Computed values

An ordered monolayer of the alcohol C18H38O (R-OH → RO* + ½ H2, R = octadecyl) on adsorbate-free Au(111) surface (3.92 molecules/nm², 2 per cell) was studied in r2SCAN+rVV10 on rev-vdW-DF2 geometries (remark: not checked against measurements; without the herringbone reconstruction), where its ΔE_rxn per molecule (vs uncoated surface + gas, negative if favourable) equals -0.70 eV and its bare-substrate work function equals 5.30 eV.

An ordered monolayer of the carboxylic acid C7HF5O2 (R-COOH → RCOO* + H*, R = pentafluorophenyl, H* on a surface anion) on bare wurtzite ZnO(10-10) (3.98 molecules per nm², 2 per cell) was studied in optB88-vdW on rev-vdW-DF2 geometries (remark: not checked against measurements), where its ΔE_rxn per molecule (vs uncoated surface + gas, negative if favourable) equals -2.84 eV.

An ordered monolayer of the silanetriol C6H3F5O3Si (O-H* + R-Si(OH)3 → O-Si(OH)2R* + H2O, R = pentafluorophenyl) on hydroxylated α-Al2O3(0001), with 15.3 bridging OH per nm² (3.41 molecules per nm², 2 per cell) was studied in BEEF-vdW on rev-vdW-DF2 geometries (remark: not checked against measurements; the silanes aren't cross-linked), where its ΔE_rxn per molecule (vs uncoated surface + gas, negative if favourable) equals 0.18 eV.

An ordered monolayer of the sulfonic acid C18H38O3S (R-SO3H → RSO3* + H*, R = octadecyl, H* on a surface anion) on clean rutile TiO₂(110) (5.23 molecules/nm², 2 per cell) was studied in r2SCAN+rVV10 on rev-vdW-DF2 geometries (remark: not checked against measurements; sensitive to the slab's thickness; not every molecule is bonded to the surface; protons moved, so the layer isn't quite the equation's product), where its ΔE_rxn per molecule (vs uncoated surface + gas, negative if favourable) equals -3.14 eV.

An ordered monolayer of the carboxylic acid C12H22O2 (R-COOH → RCOO* + ½ H2, R = undec-10-enyl) on adsorbate-free Cu(100) surface (4.51 molecules/nm², 2 per cell) was studied in BEEF-vdW on rev-vdW-DF2 geometries (remark: not checked against measurements), where its ΔE_rxn per molecule (vs uncoated surface + gas, negative if favourable) equals -1.39 eV and its bare-substrate work function equals 4.73 eV.

An ordered monolayer of the phosphonic acid C12H27O3P (R-PO(OH)2 → RPO3H* + ½ H2, R = dodecyl) on bare Pt(111) (5 molecules per nm², 1 per cell) was studied in rev-vdW-DF2 (remark: not checked against measurements; includes a rearrangement of the surface), where its ΔE_rxn per molecule (vs uncoated surface + gas, negative if favourable) equals -1.70 eV and its reaction energy per unit area relative to the uncoated surface and gas-phase molecules (negative = favorable) equals -8.5 eV/nm².

Within BEEF-vdW on rev-vdW-DF2 geometries, an ordered monolayer of the alkyne C10H18 (R-C≡CH → RCC* + ½ H2, R = octyl) on adsorbate-free Ag(111) surface (3.97 molecules/nm², 2 per cell) (remark: not checked against measurements) is found to have a ΔE_rxn per molecule (vs uncoated surface + gas, negative if favourable) of -0.12 eV and a bare-substrate work function of 4.67 eV.

Within rev-vdW-DF2, an ordered monolayer of the alcohol C18H38O (R-OH → RO* + H*, R = octadecyl, H* on a surface anion) on bare monoclinic ZrO2(001) (3.73 molecules per nm², 1 per cell) (remark: not checked against measurements; the surface may rebuild to a lower form) is found to have a ΔE_rxn per molecule (vs uncoated surface + gas, negative if favourable) of -3.37 eV and a reaction energy per unit area relative to the uncoated surface and gas-phase molecules (negative = favorable) of -12.6 eV/nm².

Within BEEF-vdW on rev-vdW-DF2 geometries, an ordered monolayer of the phosphonic acid C10H6F17O3P (R-PO(OH)2 → RPO3H* + H*, R = 1H,1H,2H,2H-perfluorodecyl, H* on a surface anion) on clean rutile GeO₂(110) (3.74 molecules/nm², 2 per cell) (remark: not checked against measurements; sensitive to the slab's thickness; a proton has passed between the heads, so the equation gives their average form) is found to have a ΔE_rxn per molecule (vs uncoated surface + gas, negative if favourable) of -2.68 eV.

Within optB88-vdW on rev-vdW-DF2 geometries, an ordered monolayer of the carboxylic acid C11H5F17O2 (R-COOH → RCOO* + ½ H2, R = 1H,1H,2H,2H-perfluorodecyl) on adsorbate-free Co(0001) surface (3.17 molecules/nm², 1 per cell) (remark: not checked against measurements) is found to have a ΔE_rxn per molecule (vs uncoated surface + gas, negative if favourable) of -2.21 eV.

Within optB88-vdW on rev-vdW-DF2 geometries, an ordered monolayer of the carboxylic acid C5H10O2 (R-COOH → RCOO* + H*, R = butyl, H* on a surface anion) on bare tetragonal SrTiO3(001), TiO2-ended (4.95 molecules/nm², 3 per cell) (remark: not checked against measurements) is found to have a ΔE_rxn per molecule (vs uncoated surface + gas, negative if favourable) of -2.23 eV.

Within r2SCAN+rVV10 on rev-vdW-DF2 geometries, an ordered monolayer of the phosphonic acid C10H6F17O3P (R-PO(OH)2 → RPO3* + H2, R = 1H,1H,2H,2H-perfluorodecyl) on bare Ta(110) (3.26 molecules per nm², 1 per cell) (remark: not checked against measurements) is found to have a ΔE_rxn per molecule (vs uncoated surface + gas, negative if favourable) of -5.35 eV and a bare-substrate work function of 4.99 eV.

An ordered monolayer of the carboxylic acid C13H23F3O2 (R-COOH → RCOO* + H*, R = 12,12,12-trifluorododecyl, H* on a surface anion) on bare GaN(10-10) (2.43 molecules per nm², 2 per cell) was studied in rev-vdW-DF2 (remark: not checked against measurements), where its ΔE_rxn per molecule (vs uncoated surface + gas, negative if favourable) equals -4.28 eV and its reaction energy per unit area relative to the uncoated surface and gas-phase molecules (negative = favorable) equals -10.4 eV/nm².

An ordered monolayer of the thiol C10H5F17S (R-SH → RS* + ½ H2, R = 1H,1H,2H,2H-perfluorodecyl) on clean θ-TaN(0001) slab terminated in Ta (2.69 molecules/nm², 1 per cell) was studied in BEEF-vdW on rev-vdW-DF2 geometries (remark: not checked against measurements; the uncoated surface has a lower, rebuilt form), where its ΔE_rxn per molecule (vs uncoated surface + gas, negative if favourable) equals -3.35 eV.

An ordered monolayer of the phosphonic acid C18H39O3P (R-PO(OH)2 → RPO3H* + ½ H2, R = octadecyl) on adsorbate-free Ni(111) surface (3.21 molecules/nm², 1 per cell) was studied in r2SCAN+rVV10 on rev-vdW-DF2 geometries (remark: not checked against measurements), where its ΔE_rxn per molecule (vs uncoated surface + gas, negative if favourable) equals -3.32 eV and its bare-substrate work function equals 5.01 eV.

An ordered monolayer of the alkyne C6H10 (R-C≡CH → RCC* + ½ H2, R = butyl) on adsorbate-free Ir(111) surface (4.49 molecules/nm², 2 per cell) was studied in optB88-vdW on rev-vdW-DF2 geometries (remark: not checked against measurements; a thicker slab probably binds a little more strongly), where its ΔE_rxn per molecule (vs uncoated surface + gas, negative if favourable) equals -1.76 eV.